Computed values

Calculations on gaseous Mo(acac)3⁻ (triplet, anion of: tris(acetylacetonato)molybdenum) with ωB97M-V//ωB97X-D3(BJ) (remark: spin-contaminated) yield an electronic spin-state splitting E_quintet − E_triplet of 0.41 eV.